## Ni₅Si in P-62m, same cell size and shape as Cu₅Si
r²SCAN results
mean nearest-neighbour (NN) spacing: 2.527 Å
avg. NN distance at the Ni site (12 neighbors): 2.539 Å

## HfCrNb2C4 in C2/m, on the lattice of TiCrNb2C4
PBEsol results
mean nearest-neighbour (NN) spacing: 2.120 Å
avg. NN distance at the Hf site (6 neighbors): 2.194 Å

## Ti2NbSb in Ama2, -2.25% biaxial strain in the (001) plane, other dimensions held
r²SCAN results
mean nearest-neighbour (NN) spacing: 2.644 Å
shortest Ti–neighbor distance in the first coordination shell: 2.559 Å
distance from titanium to the furthest atom in its first coordination sphere: 3.321 Å

## BaAl2ZrO6 in P21/c, +2.4% biaxial strain in the (001) plane, other dimensions held
r²SCAN results
mean nearest-neighbour (NN) spacing: 1.889 Å
shortest Zr–neighbor distance in the first coordination shell: 2.020 Å
distance from zirconium to the furthest atom in its first coordination sphere: 2.345 Å

## cadmium germanium diarsenide (CdGeAs₂) in Amm2, same cell size and shape as CdSiAs₂
r²SCAN results
mean nearest-neighbour (NN) spacing: 2.453 Å
avg. NN distance at the Ge site (4 neighbors): 2.477 Å

## rubidium tribromoplumbate (RbPbBr₃) in Pnma, same cell size and shape as CsPbBr₃
r²SCAN results
mean nearest-neighbour (NN) spacing: 3.121 Å
avg. NN distance at the Rb site (9 neighbors): 3.766 Å

## lead ferrotantalate (Pb₂FeTaO₆) in Pmm2, +2% strain along [001], no Poisson relaxation
r²SCAN results
remark: not the ground state
mean nearest-neighbour (NN) spacing: 2.015 Å
shortest Pb–neighbor distance in the first coordination shell: 2.376 Å
distance from lead to the furthest atom in its first coordination sphere: 3.285 Å

## Co2Pt7 in P-31m, on the lattice of Rh2Pt7
PBEsol results
mean nearest-neighbour (NN) spacing: 2.682 Å
avg. NN distance at the Co site (12 neighbors): 2.716 Å

## AuCu₃Pd in C2/c, [010]–[100] shear strain: +3%
r²SCAN results
mean nearest-neighbour (NN) spacing: 2.573 Å
shortest Cu–neighbor distance in the first coordination shell: 2.514 Å
distance from copper to the furthest atom in its first coordination sphere: 2.819 Å

## C₄H₉NO₂Se in P-1, +1% strain along [010], no Poisson relaxation
r2SCAN+D3(BJ) results
mean nearest-neighbour (NN) spacing: 1.152 Å
shortest Se–neighbor distance in the first coordination shell: 1.468 Å
distance from selenium to the furthest atom in its first coordination sphere: 1.468 Å

## CoIn4Ni8 in C2/m, on the lattice of CoPd4Ni8
PBEsol results
mean nearest-neighbour (NN) spacing: 2.488 Å
avg. NN distance at the In site (12 neighbors): 2.572 Å

## Cr₃S₈Ta in R-3m, collinear up-up-down state
PBEsol results
mean nearest-neighbour (NN) spacing: 2.348 Å

## CdPbS₂ in P3m1, same cell size and shape as PbCdSe₂
r²SCAN results
mean nearest-neighbour (NN) spacing: 2.700 Å
avg. 1NN shell distance (S site): 2.721 Å

## Pd9Pb2Ge in P-3m1, on the lattice of Pd9SnPb2
r²SCAN results
mean nearest-neighbour (NN) spacing: 2.808 Å
avg. NN distance at the Ge site (12 neighbors): 2.827 Å

## In₆IrO₁₂ in R-3, +1% strain along [0001], no Poisson relaxation
r²SCAN results
mean nearest-neighbour (NN) spacing: 2.033 Å
shortest In–neighbor distance in the first coordination shell: 2.081 Å
distance from indium to the furthest atom in its first coordination sphere: 2.286 Å

## OsSn₂ in I4/mcm, +3% strain along [100], no Poisson relaxation
r²SCAN results
mean nearest-neighbour (NN) spacing: 2.827 Å
shortest Os–neighbor distance in the first coordination shell: 2.827 Å
distance from osmium to the furthest atom in its first coordination sphere: 2.877 Å

## Au₃Mo₄O₁₂ in Im-3, same cell size and shape as Mo₄Cu₃O₁₂
r²SCAN results
mean nearest-neighbour (NN) spacing: 1.958 Å
avg. NN distance at the Au site (4 neighbors): 2.155 Å

## S₆SnTaTi in P3m1, same cell size and shape as TiSnTaSe₆
r2SCAN+D3(BJ) results
mean nearest-neighbour (NN) spacing: 2.520 Å
avg. NN distance at the S site (3 neighbors): 2.521 Å

## niobium diarsenide (NbAs₂) in C2/m, -3% biaxial (100) strain at constant perpendicular cell length
r²SCAN results
mean nearest-neighbour (NN) spacing: 2.569 Å
shortest As–neighbor distance in the first coordination shell: 2.411 Å
distance from arsenic to the furthest atom in its first coordination sphere: 3.061 Å

## Ni2CuAl in Pmmn, on the lattice of Ni2CuSn
r²SCAN results
mean nearest-neighbour (NN) spacing: 2.576 Å
avg. NN distance at the Al site (12 neighbors): 2.647 Å

## Ge₄ScTiZr₄ in P4/m, same cell size and shape as ScZr₄TiSi₄
r²SCAN results
mean nearest-neighbour (NN) spacing: 2.665 Å
avg. NN distance at the Ge site (9 neighbors): 2.755 Å

## Y2CoReCSi2 in Cm, on the lattice of Y2CoMnCSi2
r²SCAN results
mean nearest-neighbour (NN) spacing: 2.172 Å
avg. 1NN shell distance (Re site): 1.875 Å

## Ga₂In₄SSe₅ in P3m1, +2.4% strain along [1-100], no Poisson relaxation
HSE06+D3 results
mean nearest-neighbour (NN) spacing: 2.567 Å
shortest S–neighbor distance in the first coordination shell: 2.528 Å
distance from sulfur to the furthest atom in its first coordination sphere: 2.539 Å

## Al₅As₆In₂Sb in R3m, +1.5% strain along [1-100], no Poisson relaxation
r²SCAN results
mean nearest-neighbour (NN) spacing: 2.511 Å
shortest Sb–neighbor distance in the first coordination shell: 2.653 Å
distance from antimony to the furthest atom in its first coordination sphere: 2.715 Å

## CoPtRu₅Ta₅ in Imm2, [010]–[001] shear strain: +6.75%
r²SCAN results
mean nearest-neighbour (NN) spacing: 2.586 Å
shortest Ru–neighbor distance in the first coordination shell: 2.537 Å
distance from ruthenium to the furthest atom in its first coordination sphere: 3.165 Å

## Al₅Bi₃P₂ in Imm2, same cell size and shape as Al₅P₂Sb₃
r²SCAN results
mean nearest-neighbour (NN) spacing: 2.477 Å
avg. NN distance at the Bi site (4 neighbors): 2.668 Å

## AgAlInSc in Pmmm, same cell size and shape as MgScInAl
r²SCAN results
mean nearest-neighbour (NN) spacing: 3.036 Å
avg. NN distance at the Ag site (12 neighbors): 3.055 Å

## TiAl3-type Pd₃Ta, +2.4% strain along [100], no Poisson relaxation
r²SCAN results
mean nearest-neighbour (NN) spacing: 2.790 Å
shortest Ta–neighbor distance in the first coordination shell: 2.789 Å
distance from tantalum to the furthest atom in its first coordination sphere: 2.836 Å

## CaCdPH in P63mc, on the lattice of CaMgPH
r²SCAN results
mean nearest-neighbour (NN) spacing: 2.186 Å
avg. 1NN shell distance (Cd site): 1.852 Å

## O₈ScSe₂Tl in P-3m1, same cell size and shape as ScTlS₂O₈
HSE06 results
mean nearest-neighbour (NN) spacing: 1.775 Å
avg. NN distance at the Se site (4 neighbors): 1.619 Å

## MnPd in P4/mmm, +1.5% strain along [001], no Poisson relaxation
PBEsol results
mean nearest-neighbour (NN) spacing: 2.692 Å
shortest Mn–neighbor distance in the first coordination shell: 2.692 Å
distance from manganese to the furthest atom in its first coordination sphere: 2.783 Å

## ScNaSnS4 in Imma, on the lattice of ScAgSnS4
HSE06 results
mean nearest-neighbour (NN) spacing: 2.545 Å
avg. NN distance at the Na site (4 neighbors): 2.561 Å